Simulation summary

Task: estimate the transition-state theory on r2SCAN+rVV10 result for the reaction Mo(NtBu)2(NMe2)2 → Mo(NtBu)2(NMe2)* + NMe2* (Mo(NtBu)2(NMe2)2 = bis(tert-butylimido)bis(dimethylamido)molybdenum) at a full inhibitor layer of (dimethylamino)trimethylsilane (bound by SiMe3(NMe2) → SiC5H14N* + ½ H2; 2.0 per nm²), less one molecule per cell, on pristine W(110) (1.48 nm² surface unit cell, gas-phase pressure of 10 Pa) (remark: not checked against measurements; an unconfirmed saddle; the inhibitors move aside, over an unknown barrier; with estimated vibrations).
Answer: Arrhenius activation energy of the reaction from the adsorbed state (250 °C) 0.29 eV, log10 of the prefactor of the reaction from the adsorbed state in s⁻¹ (250 °C) 13.1, log10 of the rate constant of the reaction from the adsorbed state in s⁻¹ (250 °C) 10.3, log10 of the reverse rate constant in s⁻¹ (250 °C) 8.0 and log10 of the forward rate per site in s⁻¹, ignoring the reverse reaction (250 °C) 4.1

Task: estimate the r2SCAN+rVV10//rev-vdW-DF2 result for BCl* on B-precovered Mo(110), 23.2 B nm⁻² (surface cell area 1.12 nm²) (remark: the same calculation in rev-vdW-DF2 missed its lab check on clean surfaces).
Answer: formation energy (against BH3(g), HCl(g) and H2(g)) -2.66 eV and change in adsorption energy from the clean surface (positive if weaker) -0.15 eV

Q: What does rev-vdW-DF2 give for In in place of one Ru atom 4.2 Å below the Ru/Si-terminated CsCl-type RuSi(110) surface?
A: The height of In above the clean surface's top atoms is -4.16 Å, the displacement of In from the lattice site is 0.08 Å, the distance from In to the nearest Si is 2.67 Å, the distance from In to the nearest Ru is 2.83 Å, the Bader charge of In is 0.46 e and the largest displacement of a host atom is 0.25 Å.

Task: estimate the RPBE on rescaled r2SCAN geometries result for a free-standing [21̄1̄0] nanowire (d = 0.43 nm) of WC in P6̄m2 (4 atoms/cell, cell formula W₂C₂) (remark: not checked against measurements; partly reconstructed from the ideal cut).
Answer: excess energy over the bulk crystal (0 K) 2.238 eV/atom and excess energy per nominal surface area (0 K) 3.62 J/m²

Q: What does LAK ΔSCF on r2SCAN geometries give for the metal atom (of those within 4 Å) whose 1s level changes most at interstitial H (charge +1) in In-Ga-Zn oxide (amorphous, 10:1:1 metal atomic ratio) (remark: not checked against measurements; a learned potential made the glass; without the cell's charged background, about 0.2 eV higher per unit of positive charge)?
A: The core-level Zn 2p binding-energy shift (relative to its element's mean in the defect-free film, mean over 5 sites where that is Zn) is 0.33 eV, the core-level Zn 2p binding-energy shift (relative to its element's mean in the defect-free film, lowest of 5 sites where that is Zn) is 0.14 eV and the core-level Zn 2p binding-energy shift (relative to its element's mean in the defect-free film, highest of 5 sites where that is Zn) is 0.51 eV.

Q: What does r2SCAN+rVV10 give for polar orthorhombic (Pca21) HfO₂ with Ca on 3.12% of the cation sites and compensating vacancies on 1.56% of the O sites (coherently strained (001) film, +1% biaxial, disorder represented by one Hf₃₁CaO₆₃ quasirandom cell, single ferroelectric domain, 1-axis long, 3-axis parallel to the fluorite-referenced polarization)?
A: The clamped-ion piezoelectric constant e33 is 0.56 C/m², the internal-strain part of the piezoelectric constant e33 is -2.15 C/m² and the clamped-ion elastic constant C33 is 435 GPa.

Task: estimate the harmonic transition-state theory on rev-vdW-DF2 result for the surface reaction SiH₃SiH₂SiH₂_ads → SiH₂SiH₂_ads + SiH₃_ads on NiSi₂(111), Si termination (remark: this method missed its lab check on barriers).
Answer: log10 of the forward rate constant in s⁻¹ (200 °C) 3.5, log10 of the forward rate constant in s⁻¹ (300 °C) 5.0, log10 of the forward rate constant in s⁻¹ (400 °C) 6.1 and log10 of the backward rate constant in s⁻¹ (300 °C, per site at unit coverages) -2.4

Q: What does r2SCAN+rVV10 give for NEt3 adsorbed on amorphous HfO2 with 6.7 OH per nm² (coverage 0.84 per nm², intact) (remark: not checked against measurements; one small patch, and a learned potential made the glass)?
A: The adsorption energy (negative if bound) is -1.11 eV.

Q: What does r2SCAN-D4//ωB97X-D3(BJ) give for the gas-phase silylation Ga(CH3)3 + Si2H6 → Ga(SiH3)(CH3)2 + SiH3CH3 (remark: not checked against measurements)?
A: The activation enthalpy at 298 K (from separated reactants, singlet path) is 117.4 kJ/mol.

Q: What does TASK give for V_O with added N near the a-SiO₂/a-InGaZnO₄ interface (model 2) (0.5 Å deep in a-InGaZnO₄, measured from interface 1) (remark: one site in one model; one charge is only metastable; the glass itself may hold the carrier; includes a wider rearrangement of the stack; the same calculation in HSE06 missed its lab check)?
A: The transition level above valence band of amorphous InGaZnO4 (+3/+2) is -0.40 eV, the transition level above valence band of amorphous InGaZnO4 (+3/0) is -0.16 eV and the transition level above valence band of amorphous InGaZnO4 (+1/0) is -0.63 eV.

Task: estimate the HSE06-D3//r2SCAN+rVV10 result for SiMe4 adsorbed on hydroxylated anatase TiO2(001), with 4.7 terminal OH per nm² (coverage 0.78 per nm², intact) (remark: not checked against measurements; the real surface's reconstruction is left out).
Answer: adsorption energy (negative if bound) -0.59 eV

Task: estimate the HSE06 on r2SCAN geometries result for a Zn atom (bonded to 4 O; 3.04 Å from the defect) at an O vacancy holding one H (charge +1; as H on metal; the missing O was bonded to 2 In and 2 Zn; nearest metals In at 2.1 Å, Zn at 2.2 Å, Zn at 2.6 Å, In at 2.6 Å and Zn at 3.3 Å) in amorphous In-Zn-O with In:Zn = 2:1 (remark: such values missed their lab check; a learned potential made the glass; the sign means little, as η is near 1).
Answer: quadrupole coupling C_Q of ⁶⁷Zn 23.3 MHz

Q: What does r2SCAN+rVV10 give for a free-standing Hf₀.₅Zr₀.₅O₂ slab (parent phase: tetragonal P42/nmc, orientation: (112), cation layers: 8) (indices defined for lattice constants 3.6, 3.6, 5.2 Å, hafnium and zirconium occupying alternate planes, nothing adsorbed) (remark: not checked against measurements)?
A: The energy of the crystal that it was cut from relative to the bulk monoclinic (P21/c) phase is 94.9 meV per cation.

Q: What does DFT (r2SCAN) give for Sc on Y's site in cubic Y2O3 in Ia-3 (on the 8a site with 6 O neighbours at a mean 2.28 Å)?
A: The Bader charge of the Sc atom (defect charge 0) is 2.12 e.

Task: estimate the scalar-relativistic PBE0 result for a free pair of neutral silicon and manganese atoms (lowest state identified, atoms colliding head-on, vs. initial relative kinetic energy) (remark: not checked against measurements).
Answer: distance of closest approach (at 1 eV) 1.722 Å, distance of closest approach (at 3 eV) 1.609 Å, distance of closest approach (at 10 eV) 1.393 Å, distance of closest approach (at 30 eV) 1.153 Å, distance of closest approach (at 100 eV) 0.898 Å and distance of closest approach (at 300 eV) 0.674 Å

Q: What does rev-vdW-DF2 give for the reaction CH3N(C)CH2CNCH2* + O* → CH3N(C)CH2CNCH* + OH* on Ni(111)?
A: The C-H distance in the transition state (breaking bond) is 1.42 Å, the H-O distance in the transition state (forming bond) is 1.30 Å, the magnitude of the transition state's imaginary frequency (rigid slab) is 1558 cm-1, the net Bader charge on the adsorbate in the transition state is -1.49 e and the zero-point correction to the forward barrier is -0.17 eV.